Computed values

With DFT-r2SCAN, we obtain for a (10-10) slab of PdTe2 (about 10 Å thick, with S for the outermost Te) a work function of 5.55 eV.
With PW91, we obtain for a (0001) slab of Cu2Al3 (about 10 Å thick) a density of states within about 0.2 eV of the Fermi level of 0.378 states/eV per atom.
Calculations on B20 PtAl (110) in P2_13, cubic (6.9 Å film) with DFT-r2SCAN yield a work function of 4.62 eV.
With PET-OMat-S+D3(BJ) (machine-learned potential), we obtain for In2TeS in P3m1, trigonal a volume of 30.5 Å³ per atom.
With DFT-PBE, we obtain for a Bi-for-Se substitution (BiSe) in Cd2SSe in P3m1, trigonal (1 in 9) (remark: doubtful) a net spin moment of the cell of 1 μB.
Calculations on a neutral Ti monovacancy (VTi) (next to 6 N) in Ti3CN2 in P-3m1, trigonal (24-atom cell) with DFT (LDA) yield a density of states within about 0.4 eV of the Fermi level of 0.255 states/eV per atom.
With DFT-PBE, we obtain for the (110) surface of ZrVC2 in P4/mmm (8.9 Å film) a density of states within about 0.2 eV of the Fermi level of 0.363 states/eV per atom.
With DFT-PBEsol, we obtain for HfPdSi in Pnma a formation energy of -1.03 eV per atom.